Simulation summary

MnFeNi (I4mm, No. 107), (110) surface, 3.4 Å film; DFT-PBEsol; electronic DOS in a window of about ±0.2 eV centered on the Fermi energy: 1.096 states/eV per atom; spin polarization near the Fermi level: -41.22 %; maximum spin magnetic moment on a single atom: 3.569 μ_B
Cu3Au-type Ag₃In, neutral H at an interstitial site (Hᵢ), 32-atom cell, In-rich; DFT-PBEsol (remark: doubtful: it includes the strain energy of another functional's geometry); formation energy E_f: 0.7 eV